Calculated properties

Q: What does DFT-LDA give for Al2Mg2Se5 in P-3m1 (at 1 GPa)?
A: The m_h* (harmonic average over directions) is 0.568 mₑ.

Q: What does DFT-LDA give for C7H5Bi in Pc?
A: The m_h* (harmonic average over directions) is 0.572 mₑ.

Task: estimate the DFT (PBEsol) result for Pb3MgTeS2Se in P1.
Answer: m_h* (harmonic average over directions) 0.230 mₑ

Task: estimate the DFT (r2SCAN) result for La2TaNbO8 in C2 (-1.6% biaxial strain in the (100) plane) (remark: doubtful).
Answer: m_h* (harmonic average over directions) 2.224 mₑ

Task: estimate the PBEsol+D3 result for Al2Te2S3 in C2/m (keeping the Ga2Te2S3 lattice) (remark: doubtful: it relaxed to a cell whose proportions differ from the given one's by over 8%).
Answer: m_h* (harmonic average over directions) 0.238 mₑ

Task: estimate the DFT (r2SCAN) result for delafossite InAgO2 in R-3m (+2.25% shear strain between [1-100] and [11-20]) (remark: doubtful).
Answer: m_h* (harmonic average over directions) 0.931 mₑ

Task: estimate the r2SCAN+D4 result for C2H9N4O4P in Cc (at 3 GPa) (remark: doubtful).
Answer: m_h* (harmonic average over directions) 4.230 mₑ

Q: What does rev-vdW-DF2 give for LuGaO3 in R3m?
A: The m_h* (harmonic average over directions) is 1.359 mₑ.

Q: What does rev-vdW-DF2 give for TiSOCl6 in P-1 (at 2 GPa)?
A: The m_h* (harmonic average over directions) is 2.321 mₑ.

Q: What does TASK give for MgCuAgSiS4 in I-4?
A: The m_h* (harmonic average over directions) is 0.991 mₑ.

Task: estimate the mBEEF result for SnO in Cmce (at 2 GPa).
Answer: m_h* (harmonic average over directions) 0.780 mₑ

Q: What does HSE06+D3(BJ) give for C22H12S4 in P-1 (remark: doubtful)?
A: The m_h* (harmonic average over directions) is 3.524 mₑ.

Task: estimate the DFT (r2SCAN) result for Ca3SiN3 in R-3.
Answer: m_h* (harmonic average over directions) 1.003 mₑ

Task: estimate the DFT (PBEsol) result for In6S2OSe6 in Imm2 (remark: doubtful).
Answer: m_h* (harmonic average over directions) 0.465 mₑ

Q: What does vdW-DF-cx give for LaFBr2 in R3m (keeping the LaFI2 lattice)?
A: The m_h* (harmonic average over directions) is 2.074 mₑ.

Task: estimate the GLLB-SC result for Al2ZnO4 spinel (remark: doubtful).
Answer: m_h* (harmonic average over directions) 1.052 mₑ